We ran PBEsol on InWO3 in Pm-3m, No. 221 (started as R3c) and found that its total-energy difference E − E_Pm-3m is -1.16 meV/atom.
We ran AM05 on GaIn3N4 in P-43m, No. 215 and found that its mean atomic volume is 14.4 Å³/atom.